Computed values

Crystal; Symmetry; Functional; Remark; Result
cubic IrSi2; Fm-3m, no. 225; GGA-PBEsol; -; B0 197 GPa
monoclinic V2HfTe4; Cm, no. 8; LDA; -; max. atomic spin moment ms 2.353 μ_B
Fe2CuAlC; P4/mmm; GGA-PBEsol; -; magnetization M 0.21 μB per atom
IrNi4; Immm; vdW-DF2; doubtful; mean atomic volume 12.7 Å3/atom